Within r2SCAN, an extra Ni atom in amorphous SrTiO3 (charge +2, mean over cells' lowest sites) (remark: a learned potential made the glass) is found to have a Bader charge of Ni of 1.19 e and a net spin moment of 2 μB.

Ni interstitial in a-GeSe (in the +2 charge state, mean over the most stable site of each cell) was studied in r2SCAN (remark: a learned potential made the glass), where its Bader charge of Ni equals 0.10 e and its net spin moment equals 0.0 μB.